DFT results

LAK on r²SCAN geometries gives an O atom (bonded to 4 In at 2.08 to 2.33 Å) in amorphous InZnO_x (In/Zn = 1/1) (melt-quench model no. 4, without defects) (remark: such values missed their lab check; a learned potential made the glass) a ¹⁷O quadrupolar coupling constant C_Q of -2.03 MHz.

r²SCAN ΔSCF on r²SCAN+rVV10 geometries predicts that a surface Mo atom (bonded to 10 Mo, and to 2 Cl of the adsorbate; 0.1 Å above the adsorbate-free surface's top heavy atom) beside reacted GaCl3 (split into Ga (on Mo) and 3 × Cl (on Mo)) on pristine Mo(110) (surface concentration Γ = 0.89 nm⁻²) (remark: its lab check passed, but had no case like this; other products may be lower) has a Mo 3d5/2 core-level binding energy (CLBE, Fermi-level reference, aligned to one measured peak) of 227.85 eV, a Mo 3d5/2 core-level shift with respect to the substrate line of -0.05 eV, a Mo 3d5/2 initial-state shift vs. the substrate line of 0.17 eV and a final-state contribution to the Mo 3d5/2 core-level shift relative to the substrate peak of -0.22 eV.

r²SCAN-D4/SMD//B3LYP-D4 with 12 explicit outer waters gives the ionization of [Co(C2H8N2)(H2O)4]²⁺ in water to H⁺ and the conjugate base [Co(C2H8N2)(OH)(H2O)3]⁺ (ligand, in any protonation state: ethylenediamine) (remark: the same calculation in ωB97M-V/SMD missed its lab check; the method's mean absolute error on like measurements is 2.6 log units) a negative base-10 logarithm of the acid dissociation constant at 25 °C of 7.4.

r2SCAN meta-GGA gives an H atom (of a hydroxyl; nearest O at 0.977 and 1.93 Å; its O has Zn at 1.99 Å (which has 4 O), Zn at 2.00 Å (4 O), Zn at 2.08 Å (4 O)) at interstitial H (charge +1; as a hydroxyl; nearest metals Zn at 2.5 Å, Zn at 2.5 Å, Zn at 2.5 Å, Zn at 2.6 Å and Zn at 2.7 Å) in amorphous InZnO_x (In/Zn = 1/5) (remark: such values missed their lab check, which had only other elements; a learned potential made the glass) a quadrupolar coupling C_Q(²H) of 0.256 MHz and an electric-field-gradient (EFG) asymmetry η of 0.02.